Q: What does r2SCAN meta-GGA give for the Al2O3–Mo3Nb interface (remark: a learned potential made the glass; this method failed a lab check: effective work function on HfO₂)?
A: The effective work function is 4.038 eV.

Q: What does r2SCAN+rVV10 give for P6/mmm LaCu2(10-11) on F-43m ZnSe(110)?
A: The shortest distance across is 2.39 Å and the interface dipole is -1.41 eV.

Task: estimate the r2SCAN+rVV10 with HSE06 band edges result for an Os(0001) coating on In2O3(110) (bixbyite type).
Answer: electron barrier 0.01 eV

Q: What does HSE06 + SOC give for a Hg0.3125Zn0.375Cd0.3125S/Ge heterostructure grown on GaAs(110) (remark: this method failed a lab check: barrier for electrons)?
A: The electron barrier from the first layer into the second is 0.530 eV.

Task: estimate the r2SCAN+rVV10 with HSE06 band edges result for the cubic CoSi(100)/tetragonal Ba2HfS4(001) interface (remark: this method failed a lab check: a barrier's change between two metals on one substrate).
Answer: electron barrier -0.18 eV and hole barrier 1.80 eV

Task: estimate the r2SCAN+rVV10 with HSE06 band edges result for Sb(0001) on ScN(001) (rock salt structure).
Answer: electron barrier 0.48 eV

Q: What does r2SCAN with HSE06 band edges give for the Al2O3–crystalline TaV interface, interfacial oxygen 4.5 nm⁻² (remark: a learned potential made the glass; doubtful)?
A: The hole barrier is 4.297 eV.

Q: What does r2SCAN+rVV10 give for AlB2-type YSi2(10-11) on top of cubic NbO(100)?
A: The work of separation is 2.63 J/m², the shortest distance across is 2.56 Å and the contact potential is 0.70 eV.